## SiO2/4H-SiC(11-20) interface, added Si atom (bonded to 4 Si at 2.16 to 2.25 Å; 6.9 Å into the 4H-SiC from the interface) at Si on C's site (charge +1; spin moment 1 μB; 6.9 Å into the 4H-SiC from the interface) in a stack
HSE06 results
remark: one small model of the interface
intrinsic-atomic-orbital (IAO) charge of Si (ground state): -0.12 e